First-principles data

GGA-PBEsol predicts that the ZrSnS4(100) surface in P2_1 (18.7 Å film) has a surface energy of 0.5 J/m2.